DFT results

the reaction Ru(dmbd)(CO)3* → Ru(CH3C(CH)C(CH2)CH3)(CO)3* + H* on Ru(0001) precovered with 7.5 H per nm² (1.59 nm² cell, dmbd: 2,3-dimethylbutadiene) was studied in harmonic transition-state theory on rev-vdW-DF2 (remark: this method missed its lab check on clean surfaces' barriers; DFT didn't follow the whole path; may be too fast, as any rise to the separated fragments isn't counted), where its log10 of the reactive sticking probability at 300 °C, assuming no blocking by the layer equals 0.0.
Within r²SCAN ΔSCF on r²SCAN+rVV10 geometries, an In atom (in C2H6In; bonded to 2 C, and to Ge of the surface) of reacted InMe3 (split into C2H6In (on Ge) and CH3 (on Ge)) on bare Ge(100) p(2×2) surface with tilted dimers (adsorbate coverage of 0.78 per nm²) (remark: its lab check passed, but had no case like this; its calibration, in a metal, may not carry over; other products may be lower) is found to have a binding energy Eb of the indium 3d5/2 level with respect to the vacuum level of the surface without adsorbates (calibrated to one measured line) of 449.27 eV.
Within ωB97X-D3(BJ), gaseous ReF2⁻ (quintet, anion of: rhenium difluoride) is found to have a harmonic frequency ω_1 (of 4 modes, lowest first) of 140 1/cm, a harmonic frequency ω_2 (of 4 modes, lowest first) of 141 1/cm, a harmonic frequency ω_3 (of 4 modes, lowest first) of 529 1/cm and a harmonic frequency ω_4 (of 4 modes, lowest first) of 557 1/cm.
Within HSE06 on r²SCAN geometries, Si3Ge (P-4m2) with B on 12.5% of the Ge sites (1.5×10²¹ cm⁻³) (ordered alloy, periodic array of neutral dopants, at the undoped r2SCAN lattice, no spin-orbit coupling) (remark: this method missed its lab check) is found to have a plasma effective mass of holes (undoped host, rigid bands, same carrier density) of 0.375 mₑ and an unscreened intraband plasma energy ħω_p of the dopant-free host with the Fermi level rigidly shifted to the same hole density of 2.36 eV.
Within r²SCAN-D4//ωB97X-D3(BJ), the gas-phase dissociative electron attachment e⁻ + GaCl3(NMe3) → GaCl2(NMe3) + Cl⁻ (remark: not checked against measurements) is found to have a 0 K thermochemical threshold energy of 0.90 eV.
Substitutional Fe on the Al sublattice at an anti-phase boundary on (110) in cubic Al1 Ru1 [Pm-3m] (1/2[1-11] translation, with the structure then moved off ideal parallel to the fault plane) was studied in PBEsol on r²SCAN geometries (remark: not checked against measurements), where its ΔE_seg (site adjacent to the fault plane, nearest position, negative = segregation favored) equals 0.005 eV.
Within HSE06 hybrid DFT, an O vacancy with added 2 F near the interface of amorphous Al2O3 on bixbyite In2O3(001) (2.4 Å into the bixbyite In2O3 from interface 1) (remark: one site in one model) is found to have a total spin magnetic moment (q = 0) of 0.00 μB.
Within r²SCAN+rVV10, B2H6 on am-HfO2 with a surface OH concentration of 6.7×10¹⁴ cm⁻² (non-dissociative adsorption, θ = 0.84 nm⁻²) (remark: one small patch, and a learned potential made the glass) is found to have a total Bader charge summed over the adsorbate atoms, net of nuclear charge of -0.01 e and a vacuum level shift upon adsorption of -0.01 eV.
aqueous Ge–N bond cleavage by HF and H3O⁺ in the Ge(OH)3-NH2 cluster model of an oxidized germanium nitride surface (associative route in 1 M pre-associated etchant with 3 extra explicit solvent waters) was studied in ωB97M-V/SMD//B3LYP-D4 (remark: this method missed its lab check), where its gas-phase electronic energy component of the Gibbs free energy of activation at 25 °C equals 72.3 kJ/mol, its continuum solvation contribution to the Gibbs energy of activation at 25 °C equals -9.3 kJ/mol, its zero-point energy contribution to the Gibbs free energy of activation at 25 °C equals -7.8 kJ/mol, its thermal enthalpy term in the activation free energy at 25 °C equals 1.5 kJ/mol and its -TΔS term in the Gibbs free energy barrier at 25 °C equals -3.1 kJ/mol.
Zn(Mg) in rock-salt MgO (charge state 0) was studied in r2SCAN meta-GGA (remark: such values missed their lab check), where its initial-state O 1s BE shift vs. the perfect crystal (avg. of 6 atoms, 2.1 Å from defect center) equals 0.15 eV.
A nearest-neighbor B(Ga)–O(N) pair in α-GaN (charge state +1) was studied in r2SCAN meta-GGA, where its mean QTAIM charge q(Ga) of 2 atoms 3.9 Å from the centre of the defect equals 1.61 e and its mean QTAIM charge q(N) of 2 atoms 4.2 Å from the centre of the defect equals -1.61 e.
Within r2SCAN meta-GGA, an In atom (with a share of the trapped electrons; neighbours O at 2.07, 2.12 and 2.23 Å; nearest metal Ga at 2.67 Å; 1.41 Å from the defect) at an O vacancy (charge 0; the missing O was bonded to 1 In, 1 Ga and 1 Zn; nearest metals In at 1.4 Å, Ga at 1.4 Å, Zn at 2.6 Å, Zn at 3.4 Å and Zn at 3.5 Å) in amorphous InGaZnO4 of low density (5.24 g/cm³) (remark: a learned potential made the glass) is found to have a sphere-projected s population difference for the same atom (defective minus defect-free) of 0.12.
Within r²SCAN-D4//ωB97X-D3(BJ), gaseous AlH3(py) (name: trihydrido(pyridine)aluminium) (remark: not checked against measurements) is found to have a vertical ionisation energy (VIE) of 9.05 eV, an adiabatic ionization energy (AIE) of 8.11 eV, an E(neutral) − E(anion) with both at the neutral equilibrium geometry of 0.49 eV, an EA_adiab of 0.95 eV and a VDE (anion) of 1.13 eV.
Se-site O in free-standing 1T-SnSe2 single layer was studied in rev-vdW-DF2, where its stable charge state at midgap Fermi level equals 0.00 e.
AlCl3 on the bare (111) surface of bixbyite In2O3 (non-dissociative adsorption, θ = 0.56 nm⁻²) was studied in RPBE-D3//r²SCAN+rVV10 (remark: not checked against measurements; counts from the monomer, though the vapour can be largely dimers), where its adsorption energy, defined as E(adsorbate/surface) − E(surface) − E(free adsorbate) equals -2.74 eV.
A Cl atom (bonded to Ta, and to Ni of the surface; Cl-Ta 2.44 Å, Cl-surface Ni 2.31 Å) of intact adsorbed TaCl5 on clean (010) face of orthorhombic NiSi (Pnma, shortest axis b) (adsorbate coverage of 0.89 per nm²) was studied in RPBE ΔSCF on r²SCAN+rVV10 geometries (remark: not checked against measurements; the thin slab distorts; the surface is metastable, as it has a lower form; at best metastable, as a reacted form is lower), where its Cl 2p3/2 binding energy shift relative to Cl bonded to Ta in gas-phase TaCl5 (2.27 Å from its heavy neighbor), with the adsorbate-free surface's work function added equals -2.77 eV.